Calculated properties

PtTa2Te6 (C2/m), using the PtV2Te6 cell parameters
functional: rev-vdW-DF2
density of states within about 0.2 eV of the Fermi level: 0.522 states/eV per atom

SrNiSn2Ge (I4mm)
functional: optB88-vdW
density of states within about 0.2 eV of the Fermi level: 0.307 states/eV per atom